{"compound": "ordered GaAl0.5In0.5S3", "space_group": "#146", "method": "r2SCAN meta-GGA", "remark": "doubtful: it includes the strain energy of another functional's geometry", "formation enthalpy [eV per atom]": -0.81}
{"compound": "PbClI", "space_group": "#62", "system": "Se substituting for Cl (Se_Cl), site fraction 1/8", "method": "r2SCAN meta-GGA", "net μ_spin per cell [μ_B]": 1, "maximum atom-resolved spin moment [μ_B]": 0.364}
{"compound": "KCNS", "space_group": "Pbcm", "system": "P substituting for N, 1 in 8", "method": "r2SCANh", "calculated widest band gap in the vicinity of the Fermi level [eV]": 3.679, "calculated occupied-unoccupied gap [eV]": 3.679}
{"compound": "(001)-oriented WGeSi surface", "space_group": "#63", "system": "11.5 Å thick film", "method": "r2SCAN meta-GGA", "remark": "doubtful: it includes the strain energy of another functional's geometry", "surface formation energy [J/m^2]": 2.09}